{"formula": "BN (boron nitride)", "sg": "F-43m", "case": "C_N–O_N pair, charge state +1, C1 symmetry, close to Cs", "xc": "RPBE at r2SCAN's lattice", "mean distance from C to 3 B neighbours (for the defect's C, 96-site cell, one k-point) [Å]": 1.580, "mean distance from O to 3 B neighbours (for the defect's O, 96-site cell, one k-point) [Å]": 1.626}